Computed values

Within r2SCAN+rVV10, Sb2Se [P2/m] is found to have a real dielectric function ε$_{1}$(633 nm) of -21 and an absorptive part ε$_{2}$ of the complex permittivity for 633 nm light of 19.

Mg$_{3}$Sc$_{2}$TaN$_{6}$ [C2/m] was studied in r2SCAN, where its real dielectric function ε$_{1}$(633 nm) equals 4.5 and its absorptive part ε$_{2}$ of the complex permittivity for 633 nm light equals 1.3.

Zr$_{3}$Ir$_{5}$ [Cmmm] was studied in r2SCAN, where its real dielectric function ε$_{1}$(633 nm) equals 7.6 and its absorptive part ε$_{2}$ of the complex permittivity for 633 nm light equals 27.

MnNi$_{5}$Si [P4/mmm] was studied in r2SCAN, where its real dielectric function ε$_{1}$(633 nm) equals -0.29 and its absorptive part ε$_{2}$ of the complex permittivity for 633 nm light equals 30.

Within r2SCAN, HoCuAs$_{2}$ [P4/nmm] is found to have a real dielectric function ε$_{1}$(633 nm) of 2.4 and an absorptive part ε$_{2}$ of the complex permittivity for 633 nm light of 13.

BaInAl [C2/m] was studied in r2SCAN, where its real dielectric function ε$_{1}$(633 nm) equals 4.5 and its absorptive part ε$_{2}$ of the complex permittivity for 633 nm light equals 29.

Nb6InSn [Pm-3] was studied in r2SCAN, where its real dielectric function ε$_{1}$(633 nm) equals -2.2 and its absorptive part ε$_{2}$ of the complex permittivity for 633 nm light equals 27.

Within r2SCAN, BaMgAu$_{2}$Ga [I-4m2] is found to have a real dielectric function ε$_{1}$(633 nm) of -13 and an absorptive part ε$_{2}$ of the complex permittivity for 633 nm light of 13.